Computed values

1. orthorhombic tin(II) sulfide (Pnma), (001) biaxial strain, ε = +3%: AM05 minimum optical phonon frequency ω<sub>min</sub> at the Γ point (imaginary modes negative) 31.39 1/cm
2. Cs<sub>2</sub>MoOF<sub>5</sub> (I4mm), (001) biaxial strain, ε = -2.4%: HSE06 hybrid DFT volume 21.8 Å3/atom
3. BaAl2AuZn (I4mm): PET-MAD-S 1.6 (machine-learned potential) C<sub>44</sub> 43.21 GPa, Voigt-Reuss-Hill Poisson ratio ν<sub>VRH</sub> 0.272, speed of sound (longitudinal, polycrystalline) 3.896 km/s, transverse sound velocity v<sub>t</sub> of the polycrystalline aggregate 2.180 km/s, θ<sub>D</sub>^el 255.8 K
4. Ba3La4O9 (R-3): r2SCAN meta-GGA volume 19.9 Å3/atom